Calculated properties

- MoW<sub>2</sub>SiC<sub>4</sub> (space group P3m1), Ge<sub>C</sub> (next to 3 Mo and 1 W), on 1 of 16 sublattice sites: DFT (PBEsol) density of states within about 0.4 eV of the Fermi level 0.455 states/eV per atom
- NbSiSb (space group P4/nmm), Ga<sub>Sb</sub>, on 1 of 8 sublattice sites: DFT (r2SCAN) density of states within about 0.4 eV of the Fermi level 0.241 states/eV per atom
- W3MoO8 (space group Cm), neutral W vacancy (site 3 of 3), 36-atom cell: hybrid DFT (HSE06) density of states within about 0.4 eV of the Fermi level 0.073 states/eV per atom
- Pt<sub>6</sub>HfSc (space group P4/mmm), Va<sub>Sc</sub><sup>0</sup>, periodic cell with 32 atoms: DFT (PBEsol) density of states within about 0.4 eV of the Fermi level 0.577 states/eV per atom
- W (space group Pm-3n), Ti substituting for W (14-fold site), 6.25% Ti: DFT (r2SCAN) density of states within about 0.4 eV of the Fermi level 0.492 states/eV per atom
- V<sub>2</sub>Nb<sub>3</sub>CN<sub>4</sub> (space group P3m1), Ta<sub>Nb</sub> (site 1 of 3), on 1 of 12 sublattice sites: N12 density of states within about 0.4 eV of the Fermi level 0.419 states/eV per atom
- MnHf<sub>6</sub>AsP (space group P-6): hybrid DFT (HSE06) density of states within about 0.4 eV of the Fermi level 0.416 states/eV per atom, spin polarisation near the Fermi level -2.40 %, largest spin moment on one atom 2.930 μB
- HfZr3C2S2 (space group P3m1), Se substituting for S (next to 3 Hf and 3 Zr), 1 in 8: DFT (PBEsol) density of states within about 0.4 eV of the Fermi level 0.217 states/eV per atom
- NiAs-type aluminum arsenide: HISS density of states within about 0.4 eV of the Fermi level 0.136 states/eV per atom
- Ga<sub>3</sub>ZnAg<sub>4</sub>La<sub>2</sub> (space group P-4m2), Va<sub>La</sub><sup>0</sup>, periodic cell with 30 atoms: hybrid DFT (HSE06) density of states within about 0.4 eV of the Fermi level 0.507 states/eV per atom
- Ga<sub>2</sub>NiRh<sub>4</sub>Y (space group P4/mmm), Va<sub>Rh</sub><sup>0</sup>, periodic cell with 32 atoms: r2SCAN+rVV10 density of states within about 0.4 eV of the Fermi level 0.442 states/eV per atom, spin polarisation near the Fermi level -31.62 %, net spin moment of the cell 5.683 μB, largest spin moment on one atom 0.983 μB
- C15 Ir<sub>2</sub>Sc: DFT (PBEsol) density of states within about 0.4 eV of the Fermi level 0.783 states/eV per atom
- Ni<sub>2</sub>ScP<sub>2</sub> (space group I4/mmm): HISS density of states within about 0.4 eV of the Fermi level 0.209 states/eV per atom
- corundum-type vanadium sesquioxide, Fe<sub>V</sub>, on 1 of 16 sublattice sites: DFT (r2SCAN) density of states within about 0.4 eV of the Fermi level 0.469 states/eV per atom, spin polarisation near the Fermi level 87.20 %, net spin moment of the cell 33 μB, largest spin moment on one atom 3.569 μB
- NiCo<sub>7</sub>B<sub>8</sub> (space group Pm), O<sub>i</sub><sup>0</sup>, periodic cell with 32 atoms: DFT-LDA (remark: doubtful: the average over energy may be far from the value at the Fermi level itself, and can even change the other way) density of states within about 0.4 eV of the Fermi level 0.402 states/eV per atom
- SrMg2Ag9 (space group R-3m), neutral Sr vacancy, 48-atom cell: optPBE-vdW density of states within about 0.4 eV of the Fermi level 0.315 states/eV per atom